DFT results

* TiO2 in the rutile structure, P42/mnm film in (001) orientation, epitaxial strain η = -1%, ideal rutile axes labeled so that a ≤ b: r²SCAN+rVV10 (remark: not checked against measurements) cell length a 4.538 Å, b lattice parameter 4.538 Å, lattice constant c 2.971 Å, formula-unit volume 30.59 Å^3